{"formula": "hydrogenated amorphous silicon carbonitride (SiCN:H) with 39% H (modelled as Si36N22C28H54)", "case": "reaction Si-N + HBr → Si-Br + H-N of one molecule with one Si-N bond, at one 1.77 Å bond picked for a low transition state, with the attacked Si bonded to 1 H, 1 N and 2 C, and the leaving N to 1 H and 2 Si at angles of 114° and 121° to the bond, before the molecule comes", "xc": "r²SCAN+rVV10", "remark": "the glass is a bond-switching model", "attacked-Si Bader charge [e]": 2.83, "Bader charge on the leaving N atom [e]": -1.95}
{"formula": "organosilica glass (SiCOH) with Si:CH3 = 3:2 (model composition Si27C18O45H54)", "case": "reaction Si-CH3 + NH3 → Si-NH2 + CH4 of one molecule with one Si-CH3 bond, in the cleavage product of one 1.83 Å bond selected for a low-lying TS, attacked Si originally coordinated to 3 O and 1 C, departing C to 3 H and 1 Si at 110°, 110° and 113° relative to that bond", "xc": "r²SCAN+rVV10", "remark": "the glass is a bond-switching model", "attacked-Si Bader charge [e]": 3.23, "Bader charge on the N atom of the molecule [e]": -1.65}